Simulation summary

Task: estimate the r2SCAN result for Zr3AlC (space group Pm-3m).
Answer: unit cell dimension a 4.519 Å, calculated density 5.627 g cm⁻³, average distance from each atom to its closest neighbor 2.446 Å, minimum first-shell distance around Zr 2.259 Å and longest Zr bond length in the first coordination shell 2.259 Å

Q: What does PET-OMat-S (machine-learned potential) give for CaFeGe₂Rh (space group #119) (remark: without LO-TO splitting)?
A: The maximum zone-center phonon frequency (no LO-TO splitting) is 284 cm-1.

Q: What does v2-sregTM give for Ca₄Ir₂N₄PdPt (space group #69)?
A: The density of states within about 0.4 eV of the Fermi energy is 0.353 states/eV per atom.

Q: What does DD-r2SCANH give for C6H2B2Cl2Se4 (space group P-1) (-1% biaxial strain in the (001) plane)?
A: The calculated direct band gap is 5.050 eV.

Task: estimate the HSE06 result for HKNaP (space group #156) (+3% uniaxial strain along [11-20], other dimensions held).
Answer: electron band mass 0.28 m₀

Task: estimate the SevenNet-l3i5 (machine-learned potential) result for Al₆IrNiRu₄ (space group #99).
Answer: E_form -0.74 eV/atom

Task: estimate the SCAN result for CsMoSO6 (space group P312).
Answer: calculated energy band gap 0.53 eV

Task: estimate the HSE06 result for diindium selenide (space group #58).
Answer: density of states within about 0.4 eV of the Fermi energy 0.256 states/eV per atom

Q: What does PBEsol give for ordered Sn₀.₃₇₅Ge₀.₄₃₇₅Si₀.₁₈₇₅ (space group #6)?
A: The average volume per atom is 26.4 A^3/atom.

Q: What does GW (G0W0@HSE06) give for As₃LiO₈ (space group #12) (+1.5% biaxial strain in the (001) plane)?
A: The calculated direct band gap is 4.369 eV.

Task: estimate the PBEsol result for Cs₂O₂Pb (space group #2) (remark: doubtful).
Answer: directionally averaged hole effective mass (harmonic mean) 2.184 m₀

Q: What does r2SCAN give for Hg₂P₄Sr₃ (space group #12)?
A: The unit cell dimension a is 16.18 Å, the cell length b is 4.391 Å, the unit-cell edge length c is 6.819 Å, the calculated density is 5.842 g cm⁻³, the average distance from each atom to its closest neighbor is 2.700 Å and the β (conventional cell) is 112.4 deg.

Q: What does HLE17 give for indium orthovanadate-V (remark: doubtful)?
A: The electron band mass is 3.08 m₀.

Task: estimate the r2SCAN+D3(BJ) result for HfS₆TaZr (space group #156) (at 1 GPa).
Answer: density of states within about 0.2 eV of the Fermi energy 0.283 states/eV per atom

Measurements on unstrained Al2S3 (α, P61) find a band gap of 4.1 eV (300 K).
Q: What does BLYP+D3 give for aluminium sulphide (space group #8) (on the lattice of Ga2S3)?
A: The calculated direct band gap is 1.872 eV.

Task: estimate the HSE06 result for Ni3N (space group P6322).
Answer: density of states within about 0.2 eV of the Fermi energy 0.327 states/eV per atom, Voigt–Reuss–Hill shear modulus 80.71 GPa, Hill-averaged Young's modulus 214.4 GPa, elastic constant C11 305.5 GPa, elastic constant C12 152.6 GPa and elastic constant C13 160.0 GPa